* Ni₂₁OsO₂₂ (P1̄): r2SCAN+U bulk modulus K 214 GPa
* MgZr3Al3 (P-6m2): DFT (r2SCAN) bulk modulus K 97 GPa